DFT results

crystal; space group; system; theory; remark; substitution energy [eV]
Sr2Ag3Zn4Sn; C222; Ni_Zn (site 1 of 3), 1 in 12; MACE-MPA-0 (machine-learned potential); -; 0.79
Sc5Ga3; C2/m; Hf_Sc (site 3 of 4), 1 in 20; HSE06; -; 0.29
AgS2; Cc; Te_S (site 4 of 4), 1 in 24; PBEsol; -; 0.40
HfTi3C2As2; P3m1; W_Ti (site 1 of 3), 1 in 12; r2SCAN; -; 1.35
NbRh2Pt; P4/mmm; substitutional vanadium on the niobium site, 1 in 8; HSE06; -; 1.08
copper(I) tetracyanoborate (CuBC4N4); P-43m; Ga_N, 1 in 16; r²SCAN+D3(BJ)-ATM; -; 4.23
Mg3Sn2ZnO6; Pm; Se_O (next to 1 Mg and 3 Sn), 1 in 24; SOGGA11; doubtful: it includes the strain energy of another functional's geometry; 2.82
6H-Ba4Ta2O9; P63/m; Pb_Ta, 1 in 4; LDA; doubtful: it includes the strain energy of another functional's geometry; 9.90
Co3Se4O10Cl2; C2/m; In_Co (site 1 of 2), 1 in 6; vdW-DF2; doubtful: it includes the strain energy of another functional's geometry; -2.17
SrBiVO5; P-1; F_O (site 3 of 5), 1 in 20; HSE06; -; -0.54
NiAs-type aluminium arsenide; P63/mmc; Ge_Al, 1 in 24; r²SCAN-L; doubtful: it includes the strain energy of another functional's geometry; 1.28
ilmenite-type CuVO3; R-3; Rh_Cu, 1 in 8; r2SCAN; -; 1.01
Sc4Ga3Ge; Pmm2; Si substituting for Ga (site 1 of 3), 1 in 12; r2SCAN; -; -0.45
Hf2CrN3; P-3m1; Al_Cr, 1 in 8; r²SCAN+rVV10; doubtful: it includes the strain energy of another functional's geometry; -0.40
NbS; P-3m1; V substituting for Nb, 1 in 18; TM; doubtful: it includes the strain energy of another functional's geometry; 0.38
L12 TiPt3; Pm-3m; Y substituting for Pt, 1 in 24; HSE06; -; 1.59
GeSi13; Cm; As_Si (site 7 of 7), 1 in 65; AM05; doubtful: it includes the strain energy of another functional's geometry; 0.40
LaRhGa5; P4/mmm; Zn_Ga (12-fold site), 1 in 20; PBEsol; -; 0.41
Zr3AlC2 MAX phase; P63/mmc; Sn_Al, 1 in 6; PBEsol; -; -1.01
Sc6Al2CN; I4/mmm; Ge_Al, 1 in 6; HSE06; doubtful: it includes the strain energy of another functional's geometry; -0.54
ScAs3S6; P21/m; Si substituting for As (site 3 of 3), 1 in 12; rVV10; -; 0.01
A15 Mo3Ir; -; Re_Ir, 1 in 8; PBEsol; -; 0.30
Nb3Si2; P4/mbm; Ir_Nb (6-fold site), 1 in 18; GAM; doubtful: it includes the strain energy of another functional's geometry; 1.56
CdI2-type silicon(IV) sulfide; P-3m1; Ir_Si, 1 in 9; r2SCAN; doubtful: it includes the strain energy of another functional's geometry; 0.45
Zr4PtGa; I422; Hf_Zr, 1 in 16; r²SCAN+SOC; doubtful: it includes the strain energy of another functional's geometry; 0.09
LiCd2AlSe4; I-4; Ni_Al, 1 in 5; PET-OMat-S (machine-learned potential); -; 3.01
Al6N5P; P31m; Ge_P, 1 in 6; MACE-MPA-0+D3(BJ) (machine-learned potential); -; 3.82
MgHOF; Pnma; Cl substituting for O, 1 in 8; r2SCAN; -; 7.01
Ti3Ni2Si4; C2/m; Ag_Ni, 1 in 8; LDA; doubtful: it includes the strain energy of another functional's geometry; 2.27
TiTaCo2Al4; P4mm; Zr_Ta, 1 in 4; PBEsol; -; -0.37
Zn2SiO4-V; Imma; Ge substituting for Si, 1 in 4; r2SCAN; -; 3.36
LaLuSc2O6; Imm2; N substituting for O (site 3 of 3), 1 in 18; HSE06; doubtful: it includes the strain energy of another functional's geometry; 5.65